DFT results

compound; system; method; remark; activation energy from the adsorbed state [eV]; apparent activation energy (TS relative to the separated reactants) [eV]; reverse activation energy from the adsorbed products [eV]; overall energy barrier including desorption (largest rise from any state to a later one) [eV]
α-cristobalite SiO2(101) with single silanols (one OH per surface Si) at 4.9 per nm²; "reaction O-Mn(iPr-amd)* + H2O → O-Mn(OH)* + HiPr-amd (co-reactant's ligand exchange; following O-H* + Mn(iPr-amd)2 → O-Mn(iPr-amd)* + HiPr-amd; the grafted Mn is bonded to one O and one OH of the surface; iPr-amd = N,N'-diisopropylacetamidinato), cell cross-section 1.63 nm² parallel to the surface"; HSE06-D3(BJ)//r²SCAN+rVV10; "r2SCAN+rVV10 missed its lab check on barriers; a higher saddle may lie on the way; a lower path may exist; the saddle may be that of another motion"; 0.63; -0.15; 0.88; 1.73